HfO<sub>2</sub> (amorphous, 6.7 surface F per nm²), reaction [C2H6N]* + MoCl5 → Cl* + [C2H6N]MoCl4 at a full inhibitor layer of (dimethylamino)trimethylsilane (bound by SiMe3(NMe2) + F* → C2H6N* + SiC3H9F; 2.5 per nm²), A = 1.19 nm² per cell; optB88-vdW//r²SCAN+rVV10 (remark: not checked against measurements; an unconfirmed saddle; one patch of a glass that a learned potential made; the slab has a lower form); apparent activation energy relative to the separated reactants: -0.16 eV; activation energy from the adsorbed state: 0.91 eV
TiN (100), bare, TiI4 adsorbed on a full inhibitor layer of aniline (bound by aniline → C6H6N* + ½ H2; 4.5 per nm²), 1.78 nm² surface unit cell, gas-phase pressure of 10 Pa; transition-state theory on rev-vdW-DF2//r²SCAN+rVV10 (remark: not checked against measurements; with estimated vibrations); log10 of the fractional coverage of physisorbed or chemisorbed intact molecules in equilibrium with the gas at 400 °C, not counting reactions: -11.2